DFT results

N substituting for O in a TiN(001)/monoclinic ZrO2(010)/TiN(001) stack carrying 5.5 extra O atoms per nm² (0.7 Å from the electrode's outer plane at interface 1, at a site bonded to 1 Ti + 2 Zr, 9.2×10¹³ per cm²) was studied in LAK (remark: one site in one model; the defect moves or rebonds away from this site; includes another atom's leaving its site), where its Bader charge transfer from defect to electrode, in electrons gained by the electrode equals 0.11 and its Bader partial charge of N equals -1.00 e.

Within LAK, interstitial O in a stack of orthorhombic Hf0.5Zr0.5O2 between TiN(111) electrodes (1.2 Å from the electrode's outer plane at interface 2, 6.3×10¹³ per cm²) (remark: one site in one model) is found to have a Bader charge transfer from defect to electrode, in electrons gained by the electrode of -0.82 and a Bader partial charge of O of -1.42 e.

O vacancy in amorphous HfO2 stack with TaN(001) electrodes and 4.8 extra O per nm² (3.8 Å from the electrode's outer plane at interface 2, in the amorphous HfO2, at a site bonded to 3 Hf, 8.0×10¹³ per cm²) was studied in LAK (remark: one site in one model), where its Bader charge transfer from defect to electrode, in electrons gained by the electrode equals 0.98.

interstitial hydrogen in an amorphous HfO2 stack between TiN(001) electrodes (1.6 Å from the electrode's outer plane at interface 1, 8.6×10¹³ per cm²) was studied in HSE06 (remark: one site in one model), where its Bader charge transfer from defect to electrode, in electrons gained by the electrode equals -0.40 and its Bader partial charge of H equals -0.59 e.

Within GGA-PBEsol, interstitial N in a stack of amorphous HfO2 between Ru(0001) electrodes (1.0 Å from the electrode's outer plane at interface 1, 10.5×10¹³ per cm²) (remark: one site in one model) is found to have a Bader charge transfer from defect to electrode, in electrons gained by the electrode of -1.01 and a Bader partial charge of N of -1.12 e.

N on O's site in a stack of orthorhombic Hf0.5Zr0.5O2 between W(001) electrodes (1.9 Å from the electrode's outer plane at interface 1, at a site bonded to 2 Hf + 1 W, 7.5×10¹³ per cm²) was studied in GGA-PBEsol (remark: one site in one model), where its Bader charge transfer from defect to electrode, in electrons gained by the electrode equals -0.19 and its Bader partial charge of N equals -1.52 e.

V_O in a Ti3AlC(001)/a-HfO2/Ti3AlC(001) stack (3.8 Å from the electrode's outer plane at interface 1, in the amorphous HfO2, at a site bonded to 4 Hf, 7.2×10¹³ per cm²) was studied in LAK (remark: one site in one model), where its Bader charge transfer from defect to electrode, in electrons gained by the electrode equals 0.01.

substitutional N at the O site in an amorphous SiO2 stack between TiN(001) electrodes with 1.7 extra O/nm² (1.9 Å from the electrode's outer plane at interface 1, at a site bonded to 2 Si + 1 Ti, 8.6×10¹³ per cm²) was studied in GGA-PBEsol (remark: one site in one model), where its Bader charge transfer from defect to electrode, in electrons gained by the electrode equals -0.41 and its Bader partial charge of N equals -2.12 e.